Simulation summary

When an O atom (bonded to 1 In, 1 Ga and 1 Zn; 3.41 Å from the defect) at interstitial H (charge -1; as H on metal; nearest metals Ga at 1.5 Å, In at 3.0 Å, Ga at 3.2 Å, Ga at 3.4 Å and Ga at 3.5 Å) in InGaZnO4 (amorphous, low density, 4.75 g/cm³) is calculated with HSE06 on r2SCAN geometries (remark: such values missed their lab check; a learned potential made the glass; usually not the lowest form at this charge; the sign means little, as η is near 1), the C_Q(¹⁷O) is -3.93 MHz.